formula & symmetry & case & method & remark & result \\
\hline
Ta3Si2 & P4/mbm & neutral H interstitial, 30-atom cell & DFT (r2SCAN) & - & near-Fermi-level density of states (DOS, window half-width ≈ 0.4 eV) 0.483 states/eV per atom \\
Pb₆S₂SeTe₃(010) surface & C2/m & 13.2-Å-thick slab & DFT (r2SCAN) & - & ionization energy 4.84 eV \\
LuMoO4 & C2/c & Zr substituting for Lu, 1 in 4 & DFT (r2SCAN) & - & unit-cell edge length a 6.832 Å; b 10.74 Å; lattice constant c 5.026 Å; average of the 8 shortest interatomic distances from the doping site 2.232 Å; volume change per atom -1.800 % \\
Ag₂SiSe₃(010) surface & P2₁/c & 10.3-Å-thick slab & hybrid DFT (HSE06) & - & calculated minimum vertical band gap 2.594 eV \\
Hf₂ZnC(112̄0) surface & R3̄m & 9.7-Å-thick slab & DFT (PBEsol) & - & work function φ 3.33 eV \\
PtCu₂Al & I4̄m2 & substitutional Si impurity at the Al site, site fraction 1/8 & DFT (r2SCAN) & - & near-Fermi-level density of states (DOS, window half-width ≈ 0.4 eV) 0.334 states/eV per atom \\
InAl₂PAs₂ & P3m1 & substitutional Hg impurity at the Al site (site 4 of 4), site fraction 1/16 & DFT-LDA & - & calculated largest Eg near the Fermi energy 0.723 eV; calculated occupied-unoccupied gap 0.000 eV \\
Y₃C & - & (112̄0) thin film, ≈7 Å thick, Y → Sc substitution at the outermost Y sites & DFT (PBEsol) & - & mean NN distance 2.469 Å; distance between the outermost atomic planes 5.006 Å; substituent–host nearest-neighbor distance in the film 2.130 Å \\
Ti₂CrZn & P4/mmm & substitutional Mo impurity at the Ti site, site fraction 1/16 & hybrid DFT (HSE06) & - & near-Fermi-level density of states (DOS, window half-width ≈ 0.4 eV) 0.604 states/eV per atom \\
NbRu₂RhAl₂ & P4mm & substitutional Ag impurity at the Ru site (14-fold site), site fraction 1/8 & hybrid DFT (HSE06) & - & near-Fermi-level density of states (DOS, window half-width ≈ 0.4 eV) 0.368 states/eV per atom \\
Fe₄ZnGa(100) surface & C2/m & 7.0-Å-thick slab & DFT (r2SCAN) & doubtful: the cells may differ in a second way, such as a distortion that only some of them made, so their differences needn't come from the stated change & near-Fermi-level density of states (DOS, window half-width ≈ 0.2 eV) 0.569 states/eV per atom; spin polarization P close to the Fermi level -34.41 %; maximum site-projected spin moment 2.794 Bohr magnetons \\
InSbTe₂S & Cm & - & r2SCAN+D3(BJ)-ATM & - & ΔEf -0.32 eV/atom \\
Mg₄PtSi₂(112̄0) surface & R3̄m & 11.0-Å-thick slab & MVS & - & work function φ 4.01 eV \\
Lu₂GeSiO₇ & Cm & neutral Cu in an interstitial position, 33-atom supercell, referenced to the pure elements & hybrid DFT (HSE06) & - & energy of formation 3.97 eV \\
Nb₄ZnC₂P & P6̄m2 & neutral antisite Nb on the Zn sublattice, supercell size: 32 atoms & MS-B86bl & - & near-Fermi-level density of states (DOS, window half-width ≈ 0.4 eV) 0.378 states/eV per atom \\
YWN₃(010) surface & Pmc2₁ & 11.8-Å-thick slab & DFT (PBEsol) & - & ionization energy 5.15 eV \\